Within r2SCAN, a Sn_Al center (site 3 of 4) in Ca₃YAl₈ in #156 (1 in 24) is found to have a density of states within about 0.4 eV of the Fermi energy of 0.488 states/eV per atom.
Within HSE06, an Au_Al center in D0a Cu₃Al (1 in 8) is found to have a density of states within about 0.4 eV of the Fermi energy of 0.248 states/eV per atom.
Mg₇Y₃Ru in #194 was studied in r2SCAN, where its density of states within about 0.4 eV of the Fermi energy equals 0.600 states/eV per atom.
Within LDA, SnGe11 in C222 is found to have a density of states within about 0.4 eV of the Fermi energy of 0.052 states/eV per atom.
Within LDA, YCu₂Zn in #62 is found to have a density of states within about 0.4 eV of the Fermi energy of 0.511 states/eV per atom.
An Ag_V center in L10 VRh (1 in 16) was studied in LDA, where its density of states within about 0.4 eV of the Fermi energy equals 1.112 states/eV per atom.
Within EV93, WAlO₄ in #88 is found to have a density of states within about 0.4 eV of the Fermi energy of 0.468 states/eV per atom.
Within optB88-vdW, ScCo₂Zn in #63 is found to have a density of states within about 0.4 eV of the Fermi energy of 0.998 states/eV per atom and a max. atomic spin moment ms of 0.000 Bohr magnetons.